Relaxed structures from a DFT study of these cases:
- MoCl5 adsorbed on a full inhibitor layer of CF3C2H4SH (bound by CF3C2H4SH → C3H4SF3* + ½ H2; 5.9 per nm²) on bare Mo(110)
- the reaction [C3H4F3S]* + MoCl5 → Cl* + [C3H4F3S]MoCl4 at a full inhibitor layer of CF3C2H4SH (bound by CF3C2H4SH → C3H4SF3* + ½ H2; 5.9 per nm²) on bare Mo(110)
- the reaction MoCl5 → MoCl4* + Cl* at a full inhibitor layer of CF3C2H4SH (bound by CF3C2H4SH → C3H4SF3* + ½ H2; 5.9 per nm²) on bare Mo(110)
- MoCl5 adsorbed on a full inhibitor layer of CF3C2H4SH (bound by CF3C2H4SH → C3H4SF3* + ½ H2; 5.9 per nm²), less one molecule per cell, on bare Mo(110)
- the reaction [C3H4F3S]* + MoCl5 → Cl* + [C3H4F3S]MoCl4* at a full inhibitor layer of CF3C2H4SH (bound by CF3C2H4SH → C3H4SF3* + ½ H2; 5.9 per nm²), less one molecule per cell, on bare Mo(110)
- the reaction MoCl5 → MoCl5* (between the inhibitors) at a full inhibitor layer of CF3C2H4SH (bound by CF3C2H4SH → C3H4SF3* + ½ H2; 5.9 per nm²), less one molecule per cell, on bare Mo(110)

They can include metastable forms and reference structures, such as a clean host or a free molecule. Learned potentials proposed many of the starting structures, and made any amorphous part.

A slab (C27Cl5F27H36Mo89S9, net moment 1.2 μB), relaxed in r2SCAN+rVV10 with the first 44 atoms held:
193
Lattice="12.9631 0 0 -6.1003 11.8623 0 0 0 32.5" pbc="T T F"
Mo 6.482 0 6
Mo 9.15 0.539 6
Mo 11.819 1.078 6
Mo 1.525 1.618 6
Mo 4.194 2.157 6
Mo 6.863 2.696 6
Mo 9.532 3.235 6
Mo -0.762 3.774 6
Mo 1.906 4.314 6
Mo 4.575 4.853 6
Mo 7.244 5.392 6
Mo -3.05 5.931 6
Mo -0.381 6.47 6
Mo 2.288 7.01 6
Mo 4.957 7.549 6
Mo 7.625 8.088 6
Mo -2.669 8.627 6
Mo 0 9.166 6
Mo 2.669 9.706 6
Mo 5.338 10.245 6
Mo -4.957 10.784 6
Mo -2.288 11.323 6
Mo 0 0 8.223
Mo 2.669 0.539 8.223
Mo 5.338 1.078 8.223
Mo 8.007 1.618 8.223
Mo 10.676 2.157 8.223
Mo 0.381 2.696 8.223
Mo 3.05 3.235 8.223
Mo 5.719 3.774 8.223
Mo 8.388 4.314 8.223
Mo -1.906 4.853 8.223
Mo 0.763 5.392 8.223
Mo 3.431 5.931 8.223
Mo 6.1 6.47 8.223
Mo 8.769 7.01 8.223
Mo -1.525 7.549 8.223
Mo 1.144 8.088 8.223
Mo 3.813 8.627 8.223
Mo 6.482 9.166 8.223
Mo -3.813 9.706 8.223
Mo -1.144 10.245 8.223
Mo 1.525 10.784 8.223
Mo 4.194 11.323 8.223
Mo 1.517 1.601 10.441
Mo 4.185 2.179 10.421
Mo 6.863 2.698 10.439
Mo 9.54 3.226 10.431
Mo 9.9 5.929 10.436
Mo -0.366 6.45 10.429
Mo 2.286 7.031 10.437
Mo 4.936 7.565 10.447
Mo 7.651 8.061 10.426
Mo -2.672 8.627 10.45
Mo -0.026 9.184 10.422
Mo -4.981 10.806 10.43
Mo 9.136 0.554 10.452
Mo 11.789 1.066 10.479
Mo -0.75 3.768 10.453
Mo 1.91 4.322 10.474
Mo 4.58 4.869 10.474
Mo 7.254 5.397 10.468
Mo 2.684 9.716 10.493
Mo 5.335 10.235 10.453
Mo -2.284 11.325 10.466
Mo 0.372 11.855 10.463
Mo -1.479 7.514 12.546
Mo -3.843 9.694 12.544
Mo 5.353 1.055 12.596
Mo 8.009 1.654 12.621
Mo 10.688 2.179 12.628
Mo 0.37 2.684 12.626
Mo 3.004 3.151 12.617
Mo 5.717 3.727 12.648
Mo 8.405 4.334 12.616
Mo -1.911 4.826 12.596
Mo 6.177 6.506 12.587
Mo 1.139 8.055 12.576
Mo 6.477 9.137 12.557
Mo 1.471 10.749 12.583
Mo 0.055 0.02 12.678
Mo 2.68 0.579 12.653
Mo 0.775 5.386 12.654
Mo 3.498 5.882 12.652
Mo 8.823 7.058 12.777
Mo 3.763 8.572 12.771
Mo -1.2 10.194 12.755
Mo 4.176 11.358 12.773
S -0.491 4.162 14.442
S 4.11 4.287 14.416
S 7.571 5.717 14.41
S -2.671 8.621 14.352
S 5.122 9.844 14.371
S -0.01 11.582 14.442
S 9.555 1.109 14.469
S 2.328 7.487 14.575
S -4.62 11.716 14.673
H 2.116 1.878 15.879
H 2.335 9.54 15.862
H 4.571 0.676 16.013
H 6.144 1.493 16.005
H 0.549 5.74 15.95
C 1.882 8.563 16.044
H 0.798 8.679 15.986
C 5.651 0.52 16.065
C 1.451 1.042 16.108
H 11.292 0.963 16.106
C 10.322 1.461 16.12
C 3.692 4.786 16.141
C -0.257 5.017 16.087
H 0.433 1.422 16.195
H 10.477 2.539 16.158
H 2.603 4.802 16.175
H -1.192 5.565 16.204
H 4.048 5.815 16.207
H 6.91 8.567 16.247
C -2.843 9.033 16.157
C 5.267 9.938 16.198
H -2.415 10.032 16.232
C 7.655 5.814 16.258
H -3.918 9.117 16.323
H 5.343 7.795 16.449
H 5.882 10.814 16.405
H 7.92 3.689 16.505
H 8.151 6.75 16.512
H 9.424 4.615 16.603
H 6.621 5.867 16.6
H 4.274 10.09 16.617
C 5.927 8.681 16.711
C 8.362 4.623 16.864
H -2.598 7.056 17.022
H -1.111 8.015 16.989
H 2.957 11.826 17.007
H 5.37 3.832 17.129
C -2.193 8.066 17.122
C 9.416 0.97 17.228
H -0.637 3.183 17.19
C 4.289 3.93 17.234
C -0.011 4.074 17.248
H 1.041 11.33 17.21
H 2.933 0.011 17.316
C 1.871 0.254 17.339
H 8.55 1.618 17.341
H 3.857 2.93 17.262
H 1.025 3.747 17.306
C 2.326 7.907 17.334
C -0.011 11.596 17.277
H 1.885 6.916 17.447
H 3.407 7.789 17.379
H -0.572 10.671 17.393
H -4.776 11.174 17.394
C 6.116 8.704 18.214
C 8.246 4.654 18.375
F 6.572 1.712 18.495
F 2.461 9.942 18.535
C 5.911 0.525 18.553
C 10.112 0.883 18.568
C 1.606 0.957 18.644
C 4.023 4.59 18.573
C -0.369 4.743 18.554
F -1.7 4.974 18.606
F 4.596 5.816 18.628
F 6.721 7.585 18.623
C -2.471 8.5 18.552
C 1.928 8.692 18.558
F 0.586 8.856 18.622
F 6.871 9.754 18.584
F 4.868 11.701 18.582
F 2.242 2.151 18.715
F 0.228 5.953 18.677
F 4.616 0.834 18.765
F 0.297 1.218 18.796
F 10.831 1.986 18.836
F 6.958 4.624 18.762
F 2.699 4.796 18.763
F -3.788 8.501 18.797
F -2.038 9.768 18.767
F 8.847 3.597 18.933
F 8.789 5.765 18.889
F 4.95 8.801 18.867
F -1.879 7.712 19.44
F 9.24 0.704 19.56
F 4.474 3.873 19.592
F -0.039 4.014 19.611
F 0.255 11.729 19.616
F 2.005 0.224 19.682
F 2.318 8.103 19.68
Cl 6.026 11.094 21.473
Cl 7.088 8.092 21.783
Cl -3.215 9.862 21.857
Mo 7.676 10.16 22.688
Cl 1.447 0.422 23.361
Cl 7.236 9.498 24.759

A slab (C27Cl5F27H36Mo89S9, net moment 1.3 μB), relaxed in r2SCAN+rVV10 with the first 44 atoms held:
193
Lattice="12.9631 0 0 -6.1003 11.8623 0 0 0 32.5" pbc="T T F"
Mo 6.482 0 6
Mo 9.15 0.539 6
Mo 11.819 1.078 6
Mo 1.525 1.618 6
Mo 4.194 2.157 6
Mo 6.863 2.696 6
Mo 9.532 3.235 6
Mo -0.762 3.774 6
Mo 1.906 4.314 6
Mo 4.575 4.853 6
Mo 7.244 5.392 6
Mo -3.05 5.931 6
Mo -0.381 6.47 6
Mo 2.288 7.01 6
Mo 4.957 7.549 6
Mo 7.625 8.088 6
Mo -2.669 8.627 6
Mo 0 9.166 6
Mo 2.669 9.706 6
Mo 5.338 10.245 6
Mo -4.957 10.784 6
Mo -2.288 11.323 6
Mo 0 0 8.223
Mo 2.669 0.539 8.223
Mo 5.338 1.078 8.223
Mo 8.007 1.618 8.223
Mo 10.676 2.157 8.223
Mo 0.381 2.696 8.223
Mo 3.05 3.235 8.223
Mo 5.719 3.774 8.223
Mo 8.388 4.314 8.223
Mo -1.906 4.853 8.223
Mo 0.763 5.392 8.223
Mo 3.431 5.931 8.223
Mo 6.1 6.47 8.223
Mo 8.769 7.01 8.223
Mo -1.525 7.549 8.223
Mo 1.144 8.088 8.223
Mo 3.813 8.627 8.223
Mo 6.482 9.166 8.223
Mo -3.813 9.706 8.223
Mo -1.144 10.245 8.223
Mo 1.525 10.784 8.223
Mo 4.194 11.323 8.223
Mo 1.529 1.61 10.444
Mo 4.191 2.181 10.445
Mo 9.557 3.224 10.419
Mo 1.886 4.314 10.444
Mo 9.907 5.929 10.444
Mo -0.374 6.45 10.437
Mo 2.286 7.007 10.437
Mo 4.942 7.569 10.424
Mo 7.654 8.065 10.423
Mo -0.03 9.184 10.416
Mo -4.977 10.812 10.43
Mo 9.135 0.554 10.456
Mo 11.796 1.067 10.48
Mo 6.856 2.703 10.47
Mo -0.746 3.775 10.466
Mo 4.583 4.841 10.456
Mo 7.254 5.394 10.452
Mo -2.679 8.624 10.455
Mo 2.687 9.715 10.48
Mo 5.335 10.239 10.451
Mo -2.279 11.32 10.48
Mo 0.365 11.858 10.477
Mo 3.447 5.897 12.545
Mo 6.098 6.493 12.537
Mo 1.112 8.079 12.547
Mo 6.474 9.167 12.55
Mo 5.368 1.042 12.638
Mo 8.046 1.64 12.605
Mo 10.703 2.171 12.641
Mo 0.382 2.717 12.622
Mo 3.093 3.201 12.617
Mo 8.44 4.307 12.561
Mo -1.905 4.841 12.62
Mo -1.514 7.512 12.563
Mo -3.863 9.68 12.554
Mo 1.466 10.746 12.595
Mo 0.074 0.021 12.676
Mo 2.657 0.563 12.656
Mo 0.8 5.404 12.715
Mo 3.742 8.55 12.731
Mo 5.753 3.79 12.753
Mo 8.756 7.01 12.771
Mo -1.221 10.183 12.754
Mo 4.198 11.338 12.782
S 7.335 5.465 14.326
S 2.314 7.196 14.412
S -2.72 8.611 14.371
S 5.066 9.744 14.355
S -0.009 11.48 14.45
S 9.612 1.057 14.504
S -0.432 4.157 14.481
S 4.387 2.957 14.641
S -4.632 11.78 14.725
H 0.722 2.055 15.529
H 4.665 5.116 15.728
H 2.285 9.097 15.841
H 11.494 0.729 15.935
H 7.015 8.416 15.939
C 1.377 1.301 15.963
H 2.378 1.729 16.045
C 4.166 4.19 16.021
C 1.949 8.074 16.024
C 10.535 1.216 16.114
H 9.322 4.207 16.107
H 3.095 4.389 16.079
H 0.412 5.756 16.08
H 0.859 8.088 16.077
C 5.747 0.223 16.172
H 6.143 1.239 16.157
H 10.701 2.283 16.242
C 0.179 4.697 16.181
C 7.58 5.472 16.151
C -2.749 9.016 16.189
C 5.263 9.638 16.163
H 4.66 0.278 16.26
H 1.101 4.135 16.339
H 5.551 7.497 16.298
H -2.209 9.957 16.268
H 7.816 3.331 16.395
H 8.125 6.389 16.368
H -3.793 9.206 16.436
C 6.088 8.422 16.52
H 5.781 10.548 16.455
C 8.352 4.26 16.612
H 6.603 5.533 16.626
H 4.281 9.622 16.63
H -1.091 7.76 16.79
H -2.673 6.981 16.884
C -2.143 7.922 17.037
H 1.339 11.079 17.047
H 3.328 11.471 17.028
H -1.248 3.443 17.227
H -1.647 5.158 17.242
C 2.575 7.441 17.244
H 3.658 7.378 17.163
H -5.86 11.781 17.199
C 9.732 0.63 17.255
C 0.847 0.816 17.305
H 5.774 3.439 17.271
C 4.696 3.587 17.307
C -0.827 4.445 17.285
C 0.287 11.259 17.261
H 8.831 1.217 17.414
H 2.202 6.432 17.411
H -0.194 10.292 17.388
H 4.243 2.613 17.495
H 0.23 1.576 17.778
F -3.33 11.408 17.794
C 6.44 8.459 17.991
C 8.585 4.355 18.103
F 7.201 9.544 18.246
C 1.919 0.477 18.297
F 9.277 5.474 18.402
F 4.947 5.677 18.385
F 7.136 7.376 18.364
F 2.779 9.497 18.401
F 6.929 1.332 18.525
C 4.4 4.439 18.514
C -2.217 8.232 18.524
C 2.265 8.236 18.491
C 6.317 0.112 18.596
C 10.455 0.562 18.59
F 2.667 1.56 18.603
F 9.302 3.314 18.554
F 5.204 11.376 18.638
C -0.216 4.539 18.668
F 3.072 4.626 18.666
F 0.936 8.389 18.656
F 11.201 1.661 18.837
F 7.442 4.39 18.792
F 0.493 5.674 18.825
F 5.352 8.529 18.763
F -1.579 9.379 18.826
F 0.637 3.515 18.885
F -3.48 8.368 18.938
F 5.057 0.355 18.974
F -1.652 7.252 19.236
F -4.678 11.861 19.433
F 9.592 0.423 19.593
F 4.864 3.899 19.633
F -1.146 4.495 19.619
F 2.759 7.676 19.584
F 0.816 11.283 19.56
Cl 7.336 9.355 21.385
Cl 9.102 5.764 21.487
Cl 5.998 6.475 21.625
Mo 7.95 7.456 22.437
Cl -2.976 8.469 22.885
Cl 7.382 7.235 24.563

A slab (C27F27H36Mo88S9), relaxed in r2SCAN+rVV10 with the first 44 atoms held:
187
Lattice="12.9631 0 0 -6.1003 11.8623 0 0 0 27.5" pbc="T T F"
Mo 6.482 0 6
Mo 9.15 0.539 6
Mo 11.819 1.078 6
Mo 1.525 1.618 6
Mo 4.194 2.157 6
Mo 6.863 2.696 6
Mo 9.532 3.235 6
Mo -0.762 3.774 6
Mo 1.906 4.314 6
Mo 4.575 4.853 6
Mo 7.244 5.392 6
Mo -3.05 5.931 6
Mo -0.381 6.47 6
Mo 2.288 7.01 6
Mo 4.957 7.549 6
Mo 7.625 8.088 6
Mo -2.669 8.627 6
Mo 0 9.166 6
Mo 2.669 9.706 6
Mo 5.338 10.245 6
Mo -4.957 10.784 6
Mo -2.288 11.323 6
Mo 0 0 8.223
Mo 2.669 0.539 8.223
Mo 5.338 1.078 8.223
Mo 8.007 1.618 8.223
Mo 10.676 2.157 8.223
Mo 0.381 2.696 8.223
Mo 3.05 3.235 8.223
Mo 5.719 3.774 8.223
Mo 8.388 4.314 8.223
Mo -1.906 4.853 8.223
Mo 0.763 5.392 8.223
Mo 3.431 5.931 8.223
Mo 6.1 6.47 8.223
Mo 8.769 7.01 8.223
Mo -1.525 7.549 8.223
Mo 1.144 8.088 8.223
Mo 3.813 8.627 8.223
Mo 6.482 9.166 8.223
Mo -3.813 9.706 8.223
Mo -1.144 10.245 8.223
Mo 1.525 10.784 8.223
Mo 4.194 11.323 8.223
Mo 1.529 1.61 10.445
Mo 4.19 2.182 10.445
Mo 9.556 3.225 10.42
Mo 1.886 4.314 10.445
Mo 9.906 5.929 10.445
Mo -0.374 6.45 10.437
Mo 2.287 7.007 10.437
Mo 4.943 7.569 10.426
Mo 7.653 8.064 10.424
Mo -0.03 9.185 10.415
Mo -4.978 10.811 10.43
Mo 9.135 0.553 10.455
Mo 11.795 1.067 10.48
Mo 6.858 2.704 10.47
Mo -0.747 3.775 10.466
Mo 4.583 4.842 10.458
Mo 7.254 5.394 10.453
Mo -2.678 8.624 10.454
Mo 2.688 9.715 10.481
Mo 5.335 10.239 10.453
Mo -2.279 11.32 10.478
Mo 0.366 11.858 10.475
Mo 3.447 5.896 12.545
Mo 6.1 6.491 12.541
Mo 1.113 8.079 12.546
Mo -3.862 9.68 12.549
Mo 5.368 1.04 12.629
Mo 8.043 1.64 12.604
Mo 10.702 2.17 12.638
Mo 0.382 2.718 12.621
Mo 3.094 3.201 12.62
Mo 8.439 4.308 12.565
Mo -1.905 4.841 12.62
Mo -1.513 7.512 12.561
Mo 6.475 9.167 12.553
Mo 1.467 10.746 12.595
Mo 0.075 0.021 12.678
Mo 2.658 0.563 12.655
Mo 0.8 5.404 12.715
Mo 3.744 8.55 12.734
Mo 5.751 3.788 12.755
Mo 8.757 7.011 12.771
Mo -1.22 10.184 12.755
Mo 4.201 11.336 12.782
S 7.344 5.475 14.333
S 2.31 7.201 14.413
S -2.716 8.619 14.365
S 5.07 9.747 14.362
S -0.01 11.49 14.449
S 9.609 1.058 14.502
S -0.437 4.155 14.481
S 4.383 2.974 14.652
S -4.629 11.783 14.728
H 0.724 2.063 15.526
H 4.667 5.143 15.728
H 2.283 9.114 15.833
H 11.493 0.745 15.937
C 1.377 1.308 15.962
H 2.378 1.736 16.047
C 4.158 4.222 16.017
C 1.938 8.094 16.018
H 7.026 8.456 15.994
C 10.533 1.231 16.11
H 9.341 4.253 16.147
H 3.09 4.429 16.072
H 0.41 5.765 16.074
H 0.848 8.116 16.065
C 5.74 0.237 16.169
H 6.135 1.253 16.154
H 10.697 2.299 16.232
C 0.177 4.706 16.18
C 7.586 5.5 16.165
C -2.749 9.028 16.181
C 5.259 9.662 16.176
H 4.654 0.292 16.256
H 1.1 4.145 16.341
H 5.562 7.526 16.312
H -2.204 9.966 16.263
H 7.84 3.364 16.403
H 8.122 6.424 16.376
H -3.793 9.226 16.425
H 5.77 10.578 16.459
C 8.363 4.296 16.637
H 6.605 5.555 16.634
C 6.085 8.454 16.554
H 4.274 9.647 16.637
H -1.101 7.765 16.791
H -2.685 6.991 16.873
C -2.154 7.931 17.032
H 1.332 11.097 17.047
H 3.321 11.492 17.026
H -1.253 3.456 17.223
H -1.649 5.171 17.239
H 3.638 7.395 17.166
C 2.554 7.458 17.241
H -5.866 11.791 17.196
C 9.726 0.651 17.252
C 0.839 0.828 17.303
H 5.759 3.466 17.274
C 4.679 3.611 17.305
C -0.829 4.457 17.284
C 0.28 11.274 17.26
H 8.824 1.238 17.404
H 2.18 6.448 17.4
H -0.199 10.305 17.383
H 4.229 2.633 17.479
H 0.218 1.588 17.771
F -3.35 11.411 17.823
C 6.404 8.47 18.031
C 8.57 4.368 18.132
C 1.902 0.49 18.304
F 7.149 9.548 18.344
F 4.921 5.684 18.424
F 7.093 7.381 18.403
F 2.751 9.503 18.422
F 6.917 1.342 18.536
C 4.373 4.444 18.519
F 9.238 5.486 18.484
C -2.239 8.239 18.515
C 2.236 8.245 18.489
C 6.305 0.122 18.595
C 10.439 0.584 18.59
F 2.654 1.569 18.614
F 9.288 3.324 18.577
C -0.226 4.547 18.668
F 3.046 4.629 18.67
F 0.906 8.396 18.651
F 5.181 11.392 18.652
F 11.19 1.678 18.842
F 7.412 4.372 18.806
F 0.481 5.682 18.838
F 5.296 8.517 18.786
F -1.599 9.383 18.829
F 0.624 3.523 18.894
F -3.505 8.38 18.922
F 5.044 0.363 18.975
F -1.685 7.258 19.239
F 1.39 0.024 19.444
F 9.569 0.452 19.591
F 4.83 3.888 19.64
F -1.162 4.502 19.618
F 2.719 7.672 19.587
F 0.801 11.289 19.563

A slab (C27F27H36Mo88S9), relaxed in r2SCAN+rVV10 with the first 44 atoms held:
187
Lattice="12.9631 0 0 -6.1003 11.8623 0 0 0 27.5" pbc="T T F"
Mo 6.482 0 6
Mo 9.15 0.539 6
Mo 11.819 1.078 6
Mo 1.525 1.618 6
Mo 4.194 2.157 6
Mo 6.863 2.696 6
Mo 9.532 3.235 6
Mo -0.762 3.774 6
Mo 1.906 4.314 6
Mo 4.575 4.853 6
Mo 7.244 5.392 6
Mo -3.05 5.931 6
Mo -0.381 6.47 6
Mo 2.288 7.01 6
Mo 4.957 7.549 6
Mo 7.625 8.088 6
Mo -2.669 8.627 6
Mo 0 9.166 6
Mo 2.669 9.706 6
Mo 5.338 10.245 6
Mo -4.957 10.784 6
Mo -2.288 11.323 6
Mo 0 0 8.223
Mo 2.669 0.539 8.223
Mo 5.338 1.078 8.223
Mo 8.007 1.618 8.223
Mo 10.676 2.157 8.223
Mo 0.381 2.696 8.223
Mo 3.05 3.235 8.223
Mo 5.719 3.774 8.223
Mo 8.388 4.314 8.223
Mo -1.906 4.853 8.223
Mo 0.763 5.392 8.223
Mo 3.431 5.931 8.223
Mo 6.1 6.47 8.223
Mo 8.769 7.01 8.223
Mo -1.525 7.549 8.223
Mo 1.144 8.088 8.223
Mo 3.813 8.627 8.223
Mo 6.482 9.166 8.223
Mo -3.813 9.706 8.223
Mo -1.144 10.245 8.223
Mo 1.525 10.784 8.223
Mo 4.194 11.323 8.223
Mo 1.518 1.602 10.441
Mo 4.185 2.179 10.421
Mo 6.862 2.698 10.44
Mo 9.54 3.226 10.431
Mo 9.899 5.929 10.435
Mo -0.368 6.45 10.43
Mo 2.285 7.032 10.438
Mo 4.936 7.566 10.445
Mo 7.651 8.062 10.428
Mo -2.671 8.627 10.449
Mo -0.026 9.183 10.423
Mo -4.98 10.806 10.43
Mo 9.135 0.554 10.451
Mo 11.789 1.066 10.479
Mo -0.751 3.768 10.453
Mo 1.91 4.321 10.472
Mo 4.579 4.869 10.474
Mo 7.254 5.396 10.468
Mo 2.684 9.716 10.494
Mo 5.335 10.235 10.455
Mo -2.283 11.324 10.467
Mo 0.372 11.854 10.463
Mo -1.48 7.514 12.545
Mo -3.842 9.695 12.542
Mo 5.353 1.056 12.595
Mo 8.01 1.652 12.62
Mo 10.689 2.176 12.626
Mo 0.371 2.686 12.627
Mo 3.006 3.152 12.618
Mo 5.717 3.726 12.649
Mo 8.405 4.334 12.616
Mo -1.911 4.824 12.595
Mo 3.5 5.879 12.645
Mo 6.175 6.505 12.585
Mo 1.14 8.051 12.579
Mo 6.475 9.137 12.559
Mo 1.471 10.748 12.579
Mo 0.058 0.021 12.675
Mo 2.68 0.581 12.653
Mo 0.776 5.386 12.653
Mo 8.82 7.056 12.776
Mo 3.759 8.568 12.778
Mo -1.2 10.194 12.756
Mo 4.183 11.351 12.775
S -0.495 4.171 14.444
S 4.101 4.299 14.42
S 7.562 5.716 14.408
S -2.669 8.63 14.352
S 5.121 9.838 14.379
S -0.018 11.585 14.445
S 9.552 1.104 14.467
S 2.316 7.502 14.592
S -4.622 11.719 14.675
H 2.119 1.878 15.89
H 2.302 9.575 15.862
H 4.523 0.667 15.993
H 6.079 1.515 15.991
H 0.512 5.769 15.962
C 1.844 8.599 16.039
H 0.761 8.717 15.968
C 5.605 0.533 16.055
H 11.281 0.978 16.121
C 1.438 1.051 16.107
C 10.307 1.47 16.122
C 3.647 4.786 16.142
C -0.289 5.037 16.089
H 0.425 1.446 16.178
H 10.456 2.549 16.156
H 2.557 4.786 16.16
H -1.231 5.575 16.195
H 3.984 5.82 16.217
C -2.853 9.057 16.154
C 5.243 9.954 16.211
H -2.411 10.051 16.229
C 7.617 5.823 16.259
H 6.905 8.607 16.316
H -3.928 9.159 16.304
H 5.845 10.839 16.417
H 7.875 3.699 16.526
H 8.108 6.761 16.516
H 5.343 7.814 16.478
H 9.382 4.622 16.62
H 6.578 5.873 16.584
H 4.241 10.098 16.613
C 5.908 8.709 16.751
C 8.319 4.636 16.878
H -2.648 7.081 17.027
H -1.148 8.017 17.013
H 2.942 11.833 17.005
H 5.325 3.842 17.136
C -2.231 8.085 17.132
C 9.391 0.981 17.223
H -0.67 3.203 17.188
C 4.243 3.936 17.239
H 1.006 11.37 17.209
C 1.83 0.254 17.341
H 8.517 1.623 17.312
H 3.818 2.933 17.267
H 0.991 3.769 17.311
C -0.046 4.095 17.252
C 2.274 7.941 17.334
C -0.049 11.626 17.276
H -3.212 11.86 17.332
H 1.833 6.949 17.436
H 3.354 7.819 17.382
H -0.598 10.696 17.399
H -4.828 11.178 17.381
C 6.05 8.738 18.257
C 8.201 4.68 18.387
C 5.87 0.559 18.546
F 6.526 1.748 18.488
C 1.552 0.948 18.646
C 10.053 0.915 18.58
C 3.974 4.592 18.577
C -0.407 4.757 18.559
F -1.739 4.984 18.615
F 4.537 5.823 18.637
C -2.519 8.524 18.555
C 1.871 8.714 18.561
F 0.529 8.87 18.63
F 2.396 9.966 18.555
F 2.195 2.136 18.743
F 0.187 5.966 18.696
F 6.655 7.628 18.7
F 6.776 9.797 18.663
F 4.796 11.724 18.652
F 4.573 0.862 18.762
F 0.242 1.217 18.785
F 10.779 2.016 18.844
F 6.913 4.665 18.777
F 2.65 4.788 18.774
F -3.843 8.548 18.787
F -2.073 9.782 18.79
F 8.752 5.794 18.893
F 4.861 8.818 18.876
F 8.794 3.627 18.961
F -1.959 7.722 19.457
F 9.153 0.771 19.556
F 4.434 3.878 19.599
F -0.076 4.021 19.616
F 0.216 11.768 19.616
F 1.926 0.202 19.689
F 2.263 8.117 19.683
